First-principles data

| Formula | Case | Functional | Remark | Detachment energy of hydrogen as a free atom, with the charge state staying at 0 [eV] | BE vs. free H atom (E<sub>F</sub> at 4H-SiC VB edge, positive = bound) [eV] | Hydrogen binding energy referenced to the isolated atom (Fermi energy at the center of the 4H-SiC bandgap, positive if favorable) [eV] | H removal energy referenced to the free atom at E<sub>F</sub> = E<sub>v</sub> + E<sub>g</sub> of 4H-SiC (positive if bound) [eV] |
|---|---|---|---|---|---|---|---|
| complex of added hydrogen and a trivalent carbon center (back-bonded to three Si) near the interface in SiO<sub>2</sub>-covered 4H-SiC(11-20) | depth 0.9 Å in 4H-SiC, interface 2 | hybrid DFT (HSE06) | one site in one model; a lower structure may be missing; this method missed its lab check | 4.32 | 4.32 | 4.32 | 3.12 |